With a mean-field microkinetic model on rev-vdW-DF2 (worse than guessing on published processes), we obtain for thermal ALD of Ir on Ir(211) from Ir(MeCp)(chd), then O3, then H2 (doses: 10 Pa for 2 s then 100 Pa for 10 s then 100 Pa for 10 s, with 5 s purges, chd: 1,3-cyclohexadiene) (remark: this model missed its lab check; every site acts as a step edge in the model; the precursor already loosens a ligand as it lands; the model has no sink for the precursor's carbon, so any that stays limits growth; no sign that the precursor is stable; the precursor may go on decomposing, so the real window may end far lower; the film may be impure; by-products leave only because the model's crowding weakens their binding; near this end, the outcome rests on a by-product's vapour pressure, which is very unsure; near this end, growth that counts as self-limited may still rise with the dose) an upper temperature limit of the ALD window (scanned from 50 to 400 °C) of 400 °C.